DFT results

At the HSE06+D3 level, HfS2Br2 (space group C2/m) shows a lattice constant a of 6.694 Å, a lattice constant b of 11.95 Å, a lattice constant c of 7.130 Å, a density of 5.012 g/cm³, a mean distance to the nearest neighbour of 2.404 Å and a β of the conventional cell of 110.8 °. According to LDA, the (010) surface of CaMn2Bi2 (space group P21/m) (6.1 Å film) (remark: not the ground state) has a work function of 3.5 eV. According to PET-OMat-S (machine-learned potential), tetragonal Mn₂AgAuCu₂Al₂ (space group P4̄m2, tetragonal) has a volume of 15 Å³ per atom. At the PET-OMAD-S (machine-learned potential) level, InGa4As3Sb2 (space group R3m) shows a bulk modulus of 54 GPa. According to r²SCAN, trigonal Ti₁₂Al₆CN₅ (space group P3̄1m, trigonal) has a volume of 13 Å³ per atom. At the AM05 level, the rhombohedral Ti₂RhC (112̄0) surface (space group R3̄m, rhombohedral) (5.9 Å thick) shows a work function of 3.1 eV. At the WC level, the tetragonal TiAu₃Zn₂ (110) surface (space group P4/mmm, tetragonal) (10.8 Å thick) (remark: doubtful) shows a spin polarisation near the Fermi level of 18.19 %. According to HSE06, the tetragonal PdCrO₄ (100) surface (space group I4₁md, tetragonal) (9.5 Å thick) (remark: doubtful) has a calculated band gap of 0.9 eV. At the PBEsol level, a (100) film of Rh₃Pt₇ (≈14-Å-thick layer, film plane {110} in the underlying cubic frame, outermost Pt exchanged for Ru) shows a mean distance to the nearest neighbour of 2.631 Å, a height between the outermost atoms of 12.03 Å and a distance from a replaced site to the nearest atom of the rest of the film of 2.524 Å. According to HSE06, Ba2SrFe2SnO9 (space group P-3m1) has a net magnetic moment of 0.5 μB per atom. At the MACE-MPA-0 (machine-learned potential) level, the monoclinic La₂ScInO₆ (010) surface (space group P2₁/c, monoclinic) (5.7 Å thick) (remark: doubtful) shows a surface energy of 1.0 J/m². According to HSE12, a neutral In-site vacancy in hexagonal Mg₃Ir₂RhIn₃ (space group P6̄2m, hexagonal) (simulation box of 27 atoms) has a density of states within about 0.4 eV of the Fermi level of 0.306 states/eV per atom. At the r²SCAN level, a neutral Zn-on-Sn antisite defect (4-fold site) in tetragonal CaZn₂Sn₂ (space group P4/nmm, tetragonal) (simulation box of 30 atoms) shows a mean outward shift of the defect site's first shell of neighbours of -0.179 Å and a largest shift of a host atom of 0.205 Å. According to r2SCAN+D3(BJ), monoclinic ordered Al₂Se₂.₅S₀.₅ (space group Cm, monoclinic) has a hole mass (harmonic mean over directions) of 0.726 m_e, a shear modulus (Hill average) of 22.08 GPa, a Young's modulus (Hill average) of 55.76 GPa, an energy of mixing from Al2S3 and Al2Se3 in the Cmc21 structure of 9.101 meV/atom and a Poisson's ratio (Hill average) of 0.262. According to r²SCAN, the (10-10) surface of AlNbC2 (space group R-3m) (9.0 Å film) has a density of states within about 0.2 eV of the Fermi level of 0.308 states/eV per atom. At the SOGGA level, a Sn-on-Ta substitution (site 2 of 2) in tetragonal Ta₂W₃TiC₆ (space group P4mm, tetragonal) (1 in every 8 substituted) shows a density of states within about 0.4 eV of the Fermi level of 0.378 states/eV per atom.